First-principles data

According to LAK on r2SCAN geometries, a Ga atom (bonded to 4 O; 3.49 Å from the defect) at an O vacancy holding one H (charge +1; as H on metal; the missing O was bonded to 1 In, 1 Ga and 1 Zn; nearest metals Ga at 1.8 Å, Zn at 2.1 Å, In at 2.4 Å, Zn at 3.0 Å and Ga at 3.5 Å) in amorphous form of InGaZnO$_4$ (remark: such values missed their lab check; a learned potential made the glass; includes a lasting rearrangement of the glass) has a ⁷¹Ga quadrupole coupling C_Q (eQV_zz/h) of -14.7 MHz.